{"compound": "hexagonal ZrO", "system": "Rh atom occupying a Zr lattice site (Rh_Zr) (6-fold site), 1 in 18", "method": "DFT-LDA", "remark": "doubtful: it includes the strain energy of another functional's geometry", "substitution energy E_sub [eV]": 5.33}
{"compound": "Ir3V2Mg(110)", "space_group": "P4/mmm", "system": "9.9 Å film", "method": "GGA-PBEsol", "surface formation energy [J m-2]": 2.60}
{"compound": "FeBaO6I", "space_group": "P312", "method": "r²SCAN+rVV10", "remark": "not the ground state", "effective mass of electrons [m_0]": 1.09}
{"compound": "Ga5Sr(11-20)", "space_group": "P6/mmm", "system": "6.8 Å film", "method": "r2SCAN meta-GGA", "average nearest-neighbor distance [angstrom]": 2.761, "film thickness t from the outermost nuclear positions [angstrom]": 4.509, "shortest interatomic distance [angstrom]": 2.563}